DFT results

cubic Laves phase Fe$_{2}$Hf
functional: r²SCAN+SOC
density of states within about 0.4 eV of the Fermi energy: 0.476 states/eV per atom
maximum spin magnetic moment on a single atom: 2.393 μB
highest atom-resolved orbital moment m$_{L}$ in absolute value: 0.048 μB

L12 AgPt$_{3}$, Sn-for-Ag substitution (Sn$_\text{Ag}$), 1 in 8
functional: AM05
density of states within about 0.4 eV of the Fermi energy: 0.876 states/eV per atom

MgPd14In [P4/mmm]
functional: v2-sregTM
density of states within about 0.4 eV of the Fermi energy: 1.171 states/eV per atom

Sb$_{8}$Se$_{3}$ [C2/m], neutral missing Sb atom (V$_\text{Sb}$) (site 1 of 4), 44-atom cell
functional: r²SCAN+D3(BJ)
density of states within about 0.4 eV of the Fermi energy: 0.216 states/eV per atom

NbS$_{4}$Te$_{2}$W$_{2}$ [P1], neutral missing Te atom (V$_\text{Te}$) (site 2 of 2), 36-atom cell
functional: optB88-vdW
density of states within about 0.4 eV of the Fermi energy: 0.398 states/eV per atom

InLa$_{2}$Zn$_{2}$ [P4/mbm], neutral La self-interstitial (La$_\text{i}$), 30-atom cell
functional: r²SCAN
density of states within about 0.4 eV of the Fermi energy: 0.739 states/eV per atom

ordered Hf$_{1.5}$Zr$_{0.5}$Mn [P4/mmm], neutral missing Hf atom (V$_\text{Hf}$) (14-fold site), 24-atom cell
functional: r²SCAN
density of states within about 0.4 eV of the Fermi energy: 1.040 states/eV per atom
spin polarisation near the Fermi level: -16.32 %
net spin magnetic moment per cell: 23.07 μB
maximum spin magnetic moment on a single atom: 3.330 μB

AlCo$_{3}$Ti$_{2}$ [Cmmm], Zr-for-Ti substitution (Zr$_\text{Ti}$), 1 in 8
functional: GGA-PBEsol
density of states within about 0.4 eV of the Fermi energy: 0.780 states/eV per atom
spin polarisation near the Fermi level: 17.76 %
net spin magnetic moment per cell: 7.048 μB
maximum spin magnetic moment on a single atom: 0.709 μB

Li3BaTa4O12 [Im-3]
functional: HSEsol
remark: doubtful: the average over energy may be far from the value at the Fermi level itself, and can even change the other way
density of states within about 0.4 eV of the Fermi energy: 0.122 states/eV per atom

Co$_{3}$Mn$_{4}$Rh [I4/mmm], neutral missing Co atom (V$_\text{Co}$) (site 1 of 2), 32-atom cell
functional: SOGGA
density of states within about 0.4 eV of the Fermi energy: 0.881 states/eV per atom
spin polarisation near the Fermi level: 60.53 %
net spin magnetic moment per cell: 65.33 μB
maximum spin magnetic moment on a single atom: 3.174 μB

MoTa$_{2}$Zn [P4/mmm], Ga-for-Zn substitution (Ga$_\text{Zn}$), 1 in 8
functional: r²SCAN
density of states within about 0.4 eV of the Fermi energy: 0.433 states/eV per atom

Mo$_{2}$Si$_{3}$Ti$_{3}$ [Amm2], Sn-for-Si substitution (Sn$_\text{Si}$) (site 4 of 4), 16.7% Sn
functional: HSE06
density of states within about 0.4 eV of the Fermi energy: 0.455 states/eV per atom